Computed values

Calculations on CaAg8Cd3Si4Te8Se8 (C2) with G0W0 with spin-orbit coupling yield a theoretical electronic band gap of 1.38 eV.

Calculations on Mg6Cu2In (Immm) with r²SCAN yield a theoretical electronic band gap of 0.00 eV.

Calculations on AcNbO$_{4}$ (Cmc2$_{1}$, No. 36) with GW (G0W0@r2SCAN) yield a theoretical electronic band gap of 4.55 eV.

With HSE, we obtain for Cu$_{2}$CdSiSe$_{2}$S$_{2}$ (C2, No. 5) a theoretical electronic band gap of 1.90 eV.

With TASK, we obtain for Ba$_{2}$Ti$_{11}$O$_{24}$ (P1, No. 1) a theoretical electronic band gap of 3.56 eV.

With HSE, we obtain for β-strontium monouranate a theoretical electronic band gap of 4.04 eV.

With DD-r2SCANH with spin-orbit coupling, we obtain for MgSb$_{4}$O$_{8}$ (P1, No. 1) a theoretical electronic band gap of 4.54 eV.

With HSE, we obtain for IrTaO$_{4}$ (I4$_{1}$md, No. 109) a theoretical electronic band gap of 2.51 eV.